{"formula": "H/Si(111) at 1 ML coverage (one H atop each surface Si)", "case": "band of the wag of CH2 bonded to C and N (3 modes per cell) at the reacting site after the step Si-H* + Hf(NEtMe)4 → Si-Hf(NEtMe)3* + HNEtMe, cell covering 1.2 square nanometres", "xc": "PBEsol", "remark": "not checked against measurements; the product may have lower forms; rough, from few k-points", "sum of the two in-plane components of the infrared intensity per cell [km/mol]": 69}
{"formula": "hydroxylated α-cristobalite SiO2(101) (single silanols, 4.9 OH/nm²)", "case": "band of the O-H stretch of weakly hydrogen-bonded OH bonded to Si (the higher in wavenumber of 2 such; one mode per cell) at the reacting site before the step Hf-O-H* + HfCl4 → Hf-O-HfCl3* + HCl (earlier: HfCl4 binds at O-H and loses Cl as HCl, then H2O replaces the grafted group's Cl with OH, releasing HCl (three times)), cell covering 1.6 square nanometres", "xc": "PBEsol", "remark": "not checked against measurements; rough, from few k-points", "sum of the two in-plane components of the infrared intensity per cell [km/mol]": 330}
{"formula": "β-phase Si3N4 (0001) surface with areal densities of 6.0 NH2/nm² and 6.0 NH/nm²", "case": "band of the twist of CH2 bonded to C and Si (mixed with the rock of CH3 bonded to C; the lower in wavenumber of 2 such; one mode per cell) at the reacting site after the step N-H* + Si(nPr)Cl3 → N-Si(nPr)Cl2* + HCl, cell covering 1.5 square nanometres", "xc": "PBEsol", "remark": "not checked against measurements; the product may have lower forms; rough, from few k-points", "sum of the two in-plane components of the infrared intensity per cell [km/mol]": 34}
{"formula": "adsorbate-free α-Al2O3(0001)", "case": "band of the Al-O stretch of O bonded to two Al and Hf (mixed with the skeletal bend at Al bonded to six O; one mode per cell) at the reacting site after the step HfCl4 → HfCl3* + Cl*, cell covering 1.4 square nanometres", "xc": "PBEsol", "remark": "not checked against measurements; the product may have lower forms; less sure, as it couples to atoms that were held", "IR band intensity per simulation cell (electric field along the surface normal) [km/mol]": 50}
{"formula": "bare (111)-oriented Cu", "case": "band of the bend of NH bonded to C and two Cu (the highest in wavenumber of 4 such; one mode per cell) at the reacting site after the step aniline → NHPh* + H* (aniline dissociates at a bond to H), cell covering 0.9 square nanometres", "xc": "r2SCAN+rVV10", "remark": "not checked against measurements; the product may have lower forms", "IR band intensity per simulation cell (electric field along the surface normal) [km/mol]": 3.9}
{"formula": "hydroxylated monoclinic HfO2(-111), with 2.3 terminal OH and 2.3 bridging OH per nm²", "case": "band of the Hf-O stretch of OH bonded to Hf (mixed with the torsion of OH bonded to Hf; one mode per cell) at the reacting site after the step (O)2HfCl2* + H2O → (O)2HfCl(OH)* + HCl (earlier: HfCl4 binds at O-H and loses Cl as HCl, then the grafted group loses Cl as HCl to another O-H), 1.3 nm² cell", "xc": "r2SCAN+rVV10", "remark": "not checked against measurements; the product may have lower forms", "IR band intensity per simulation cell (electric field along the surface normal) [km/mol]": 4.2}
{"formula": "clean GaN(0001)-2×2 with Ga adatoms", "case": "band of the antisymmetric stretch of H bonded to two Ga (mixed with the symmetric stretch of H bonded to two Ga; one mode per cell) at the reacting site after the step H2(g) → H* + H* (at an adatom and the nearest rest atom (bare Ga and bare Ga)), 1.0 nm² cell", "xc": "PBEsol", "remark": "not checked against measurements; the product may have lower forms; rough, from few k-points", "sum of the two in-plane components of the infrared intensity per cell [km/mol]": 590}
{"formula": "otherwise H-covered Ge(001)-2×1, with its top layer of Si", "case": "band of the Si-Cl stretch of Cl bonded to Si (one mode per cell) at the reacting site before the step Cl* + H* → HCl(g) (with both atoms from the first of two neighbouring top atoms that aren't dimerised (SiH-Cl and SiH-H); each site atom also has an outer H), cell covering 2.6 square nanometres", "xc": "PBEsol", "remark": "not checked against measurements", "IR band intensity per simulation cell (electric field along the surface normal) [km/mol]": 22}